At the EAM (force field) level, Ni5Ag [P4/mmm] shows an elastic stiffness constant C44 of 69.03 GPa, a Poisson's ratio (Hill) of 0.324, a longitudinal wave velocity of the polycrystalline aggregate of 4.706 km/s, a transverse sound velocity v_t of the polycrystalline aggregate of 2.404 km/s and a Debye temperature (elastic) of 348.9 K.
At the MACE-MPA-0 (machine-learned potential) level, Ni3In2Sn [P6/mmm] shows an elastic stiffness constant C44 of 41.30 GPa, a Poisson's ratio (Hill) of 0.292, a longitudinal wave velocity of the polycrystalline aggregate of 4.560 km/s, a transverse sound velocity v_t of the polycrystalline aggregate of 2.472 km/s and a Debye temperature (elastic) of 316.4 K.
According to PET-OMAD-S (machine-learned potential), CdZn6S7 [R3m] has an elastic stiffness constant C44 of 25.91 GPa, a Poisson's ratio (Hill) of 0.318, a longitudinal wave velocity of the polycrystalline aggregate of 5.107 km/s, a transverse sound velocity v_t of the polycrystalline aggregate of 2.641 km/s and a Debye temperature (elastic) of 324.5 K.
According to PET-MAD-S 1.6 (machine-learned potential), BaInN [P4/nmm] has an elastic stiffness constant C44 of 21.76 GPa, a Poisson's ratio (Hill) of 0.291, a longitudinal wave velocity of the polycrystalline aggregate of 3.728 km/s, a transverse sound velocity v_t of the polycrystalline aggregate of 2.025 km/s and a Debye temperature (elastic) of 233.6 K.
According to SevenNet-0 (machine-learned potential), Sm6IrO12 [R-3] has an elastic stiffness constant C44 of 51.57 GPa, a Poisson's ratio (Hill) of 0.316, a longitudinal wave velocity of the polycrystalline aggregate of 4.996 km/s, a transverse sound velocity v_t of the polycrystalline aggregate of 2.589 km/s and a Debye temperature (elastic) of 351.2 K.
According to PET-OMat-S (machine-learned potential), Cd4HgS4Se [R3m] has an elastic stiffness constant C44 of 14.54 GPa, a Poisson's ratio (Hill) of 0.348, a longitudinal wave velocity of the polycrystalline aggregate of 3.715 km/s, a transverse sound velocity v_t of the polycrystalline aggregate of 1.794 km/s and a Debye temperature (elastic) of 200.0 K.
According to SevenNet-0 (machine-learned potential), AlSiS3 [P-31m] has an elastic stiffness constant C44 of 28.56 GPa, a highest zone-center phonon frequency of the computed cell of 451.2 cm⁻¹, a Poisson's ratio (Hill) of 0.276, a longitudinal wave velocity of the polycrystalline aggregate of 6.435 km/s, a transverse sound velocity v_t of the polycrystalline aggregate of 3.582 km/s and a Debye temperature (elastic) of 437.0 K.
At the PET-MAD-S 1.6 (machine-learned potential) level, CaInO6I [P312] shows an elastic stiffness constant C44 of 39.31 GPa, a Poisson's ratio (Hill) of 0.294, a longitudinal wave velocity of the polycrystalline aggregate of 5.601 km/s, a transverse sound velocity v_t of the polycrystalline aggregate of 3.025 km/s and a Debye temperature (elastic) of 419.9 K.
According to PET-MAD-S 1.6 (machine-learned potential), VNbMoP3 [R3] has an elastic stiffness constant C44 of 170.3 GPa, a Poisson's ratio (Hill) of 0.216, a longitudinal wave velocity of the polycrystalline aggregate of 7.450 km/s, a transverse sound velocity v_t of the polycrystalline aggregate of 4.483 km/s and a Debye temperature (elastic) of 604.7 K.
At the PET-OMAD-S (machine-learned potential) level, AuAg4In [P3m1] shows an elastic stiffness constant C44 of 33.93 GPa, a Poisson's ratio (Hill) of 0.379, a longitudinal wave velocity of the polycrystalline aggregate of 3.498 km/s, a transverse sound velocity v_t of the polycrystalline aggregate of 1.543 km/s and a Debye temperature (elastic) of 199.2 K.
At the PET-OMat-S (machine-learned potential) level, MgSc3Co2 [P4/mmm] shows an elastic stiffness constant C44 of 45.46 GPa, a Poisson's ratio (Hill) of 0.277, a longitudinal wave velocity of the polycrystalline aggregate of 5.337 km/s, a transverse sound velocity v_t of the polycrystalline aggregate of 2.963 km/s and a Debye temperature (elastic) of 373.9 K.
At the PET-OMAD-S (machine-learned potential) level, SiGe8C [R3m] shows an elastic stiffness constant C44 of 38.95 GPa, a Poisson's ratio (Hill) of 0.264, an empirically predicted hardness H_V of 6.432 GPa, a longitudinal wave velocity of the polycrystalline aggregate of 5.097 km/s, a transverse sound velocity v_t of the polycrystalline aggregate of 2.888 km/s and a Debye temperature (elastic) of 351.1 K.
At the LDA level, Sc2AlHg [Fm-3m] shows an elastic stiffness constant C44 of 70.98 GPa and a Poisson's ratio (Hill) of 0.349.
At the EAM (force field) level, TiCo4Ag3 [I4/mmm] shows an elastic stiffness constant C44 of 80.42 GPa, a Poisson's ratio (Hill) of 0.351, a longitudinal wave velocity of the polycrystalline aggregate of 4.969 km/s, a transverse sound velocity v_t of the polycrystalline aggregate of 2.383 km/s and a Debye temperature (elastic) of 328.2 K.
According to r²SCAN, ordered YCl1.5I1.5 [P-6] (remark: doubtful: it relaxed to a cell whose proportions differ from the given one's by over 8%) has an elastic stiffness constant C44 of 12.37 GPa.
According to PET-OMAD-S (machine-learned potential), Cu2CdSiS4 [I-42m] has an elastic stiffness constant C44 of 39.68 GPa, a Poisson's ratio (Hill) of 0.342, a longitudinal wave velocity of the polycrystalline aggregate of 5.235 km/s, a transverse sound velocity v_t of the polycrystalline aggregate of 2.567 km/s and a Debye temperature (elastic) of 323.7 K.